Calculated properties

With PBEsol on HSE06 geometries, we obtain for a complex of substitutional calcium on the aluminum site and substitutional beryllium on the aluminum site in 2H-AlN (charge -1, spin 1/2, about C1 symmetry, nucleus: N with 1 Be at 1.79 Å, 2 Al at 1.90 to 1.92 Å and 1 Ca at 2.21 Å, with the most spin) an isotropic hyperfine parameter A_iso of ¹⁴N of 20.8 MHz, an axial part b of the ¹⁴N hyperfine interaction (A∥ = a_iso + 2b) of 28.5 MHz, a ¹⁴N nuclear quadrupole coupling constant of 3.79 MHz and a site spin magnetisation (Voronoi-cell integration) of 0.605 electrons. With PBEsol on HSE06 geometries, we obtain for a complex of the nitrogen vacancy and substitutional carbon on the boron site in h-BN (at the measured lattice, charge +1, spin 1/2, about C2v symmetry, nucleus: N with 3 B at 1.42 to 1.45 Å, 4.03 Å from the atom with the most spin, mean of 2 alike) an isotropic hyperfine parameter A_iso of ¹⁴N of 10.3 MHz, an axial part b of the ¹⁴N hyperfine interaction (A∥ = a_iso + 2b) of 1.57 MHz, a ¹⁴N nuclear quadrupole coupling constant of -0.47 MHz and a site spin magnetisation (Voronoi-cell integration) of 0.021 electrons. Calculations on a complex of substitutional magnesium on the gallium site and substitutional lithium on the gallium site in wurtzite GaN [No. 186] (charge -1, spin 1, about Cs symmetry, nucleus: N with 2 Ga at 1.92 Å, 1 Mg at 2.04 Å and 1 Li at 2.19 Å, with the most spin) with r2SCAN on HSE06 geometries (remark: in a test radical the isotropic part was over 25% off the all-electron value) yield an isotropic hyperfine parameter A_iso of ¹⁴N of 23.4 MHz and an axial part b of the ¹⁴N hyperfine interaction (A∥ = a_iso + 2b) of 17.0 MHz.